Calculations on an In atom (with a share of the trapped electrons; neighbours O at 2.13, 2.20, 2.20 and 2.52 Å; nearest metal In at 2.96 Å; 4.1 Å from the defect) at an O vacancy holding one H (charge -1; as H on metal; the missing O was bonded to 1 In, 1 Ga and 1 Zn; nearest metals Ga at 1.8 Å, Zn at 2.5 Å, In at 2.6 Å, Zn at 3.0 Å and In at 3.5 Å) in a-In–Ga–Zn–O with cation ratio In:Ga:Zn = 4:2:3 with LAK ΔSCF on r2SCAN geometries (remark: not checked against measurements; a learned potential made the glass; it may ionize in a larger cell; metals trap two of the electrons, and in HSE06 such forms are almost never as stable as charge +1; without the cell's charged background, about 0.2 eV higher per unit of positive charge) yield an In 3d core-level shift (CLS) from the mean In binding energy in the pristine film of -0.63 eV.

Calculations on the band of the symmetric N-H stretch of hydrogen-bonded NH2 bonded to Si (one mode per cell) at the reacting site after the step N-H* + HfCl4 → N-HfCl3* + HCl on amorphous Si₃N₄ with surface NH₂ (4.3 nm⁻²) and NH (4.3 nm⁻²) (A_cell = 1.2 nm²) with rev-vdW-DF2 (remark: one small patch, and a learned potential made the glass; the product may have lower forms) yield a ⟨d⟩ of the stretching bonds of 1.021 Å.